1. MgCdMnTe3 (space group P3m1): r2SCAN+rVV10 mean Bader effective charge Q$_B$ of Mg 1.60 e, mean Bader effective charge Q$_B$ of Cd 0.60 e, mean Bader effective charge Q$_B$ of Mn 0.99 e, mean Bader effective charge Q$_B$ of Te -1.06 e